Computed values

formula  space group  case  method  remark  result
HZO (HfZrO4)  Pc, #7  pair made of a vacant O site and substitutional Ga on the Hf site, an ordered alloy, in its lowest form at each charge  HSE06  its two charges lie on unlike sites or axes; not checked against measurements  Fermi level above E_V at which the stable charge state changes between +1 and -1, for a hydrostatic volume change of -1.5% 3.791 eV; Fermi level above E_V at which the stable charge state changes between +1 and -1, for a hydrostatic volume change of +1.5% 3.703 eV; (+1/-1) charge transition level above the VBM at -2% biaxial strain in the (001) plane 3.790 eV; (+1/-1) charge transition level above the VBM at +2% biaxial strain in the (001) plane 3.687 eV; thermodynamic transition level ε(+1/-1) relative to the valence band maximum, uniaxial stress along [100] giving -1% strain 3.754 eV; thermodynamic transition level ε(+1/-1) relative to the valence band maximum, uniaxial stress along [100] giving +1% strain 3.744 eV
reaction Al(acac)(CH3)2* → Al(CH3)2* + acac* on Al-terminated θ-CuAl2(001)  -  acac: acetylacetonate  rev-vdW-DF2  this method puts whole depositions too far uphill; the surface itself rearranges  ΔE_rxn (species adsorbed separately) 0.60 eV
CuI⁻ production from (CuI)2(g) by electron attachment with loss of neutral CuI  -  -  CCSD(T)//ωB97X-D3(BJ)  not checked against measurements  thermochemical threshold E_th(0 K) 1.13 eV
gas-phase reaction Ni(CO)3(CNMe) → Ni(CO)3 + CNMe  -  CNMe: methyl isocyanide  a collision-limit estimate on ωB97M(2)//PBE0-D3(BJ)  not checked against measurements  log10 of the upper-bound first-order rate constant (s⁻¹) in the high-pressure limit at 200 °C -2.1; log10 of the upper-bound first-order rate constant (s⁻¹) in the high-pressure limit at 300 °C 1.3; log10 of the upper-bound first-order rate constant (s⁻¹) in the high-pressure limit at 400 °C 3.7
gallium nitride (GaN)  -  substitutional Ni on the Ga site, neutral, 3 unpaired electrons, 1e20 defects/cm³, averaged over directions  r²SCAN + T-matrix and Boltzmann transport  this method missed its lab check; leaves out scattering by the defect's spin or reorientation  loss of lattice thermal conductivity (LTC) at 300 K 9.0 %; extra thermal resistivity at T = 300 K 0.41 m K/kW
cobalt (0001) substrate carrying an adsorbed layer of atomic nitrogen  -  0.85 nm² cell  optB88-vdW//rev-vdW-DF2  not checked against measurements  average formation energy per adsorbate with respect to N2 gas, 1.2 adsorbates/nm² -0.54 eV; average formation energy per adsorbate with respect to N2 gas, 4.7 adsorbates/nm² -0.51 eV; average formation energy per adsorbate with respect to N2 gas, 7.1 adsorbates/nm² -0.35 eV; average formation energy per adsorbate with respect to N2 gas, 9.4 adsorbates/nm² -0.23 eV; average formation energy per adsorbate with respect to N2 gas, 10.6 adsorbates/nm² -0.09 eV; average formation energy per adsorbate with respect to N2 gas, 11.8 adsorbates/nm² 0.01 eV
gas-phase reaction MoCl4(OH) → MoCl3(OH) + Cl  -  -  a collision-limit estimate on CCSD(T)//PBE0-D3(BJ)  not checked against measurements  log10 of the upper-bound first-order rate constant (s⁻¹) in the high-pressure limit at 200 °C -6.0; log10 of the upper-bound first-order rate constant (s⁻¹) in the high-pressure limit at 300 °C -2.0; log10 of the upper-bound first-order rate constant (s⁻¹) in the high-pressure limit at 400 °C 0.9
the gas-phase dissociative ionization e⁻ + ZnBr2 → ZnBr⁺ + Br + 2 e⁻  -  -  B2GP-PLYP-D3(BJ)//ωB97X-D3(BJ)  not checked against measurements  thermochemical threshold E_th(0 K) 12.44 eV
fluorine incorporated in place of oxygen in an amorphous InGaZnO4 network quenched at 3 kelvin per picosecond  -  at an O site originally bonded to Zn at 1.97 Å, In at 2.10 Å, In at 2.27 Å, In at 2.45 Å  HSE06  a learned potential made the glass; not checked against measurements; one site in one model; includes a lasting rearrangement of the glass  transition level (+1/−1) below E_c -0.50 eV
Cp-covered Si-terminated Mo3Si(110)  -  2.03 nm² cell  rev-vdW-DF2  -  work function of the adsorbate-covered surface at 5.9 per nm² 3.80 eV; average Bader charge per adsorbate at a coverage of 5.9 nm⁻² -0.59 e
Ta solute at the (10-13)[1-210] symmetrical tilt grain boundary in hcp Ru  -  most stable site, one solute atom per 0.67 nm²  r²SCAN  -  distance between the tantalum solute and its closest ruthenium neighbor 2.73 Å; Q_Bader(Ta solute) 1.41 e; Ta solute Voronoi volume 15.2 Å³
gaseous ZnMe(OtBu)  -  name: (tert-butoxo)(methyl)zinc  B2GP-PLYP-D3(BJ)//ωB97X-D3(BJ)  not checked against measurements; the ion is at best metastable  AEA -0.24 eV; vertical detachment energy of the anion 0.78 eV